Simulation summary

When CaSrRb2Br6 (P21/c) is calculated with PBE, the mean distance between the calcium site and the 6 closest atoms is 2.943 Å.
When AuCsF2 (R-3m) is calculated with PW91, the average electron effective mass is 0.54 mₑ.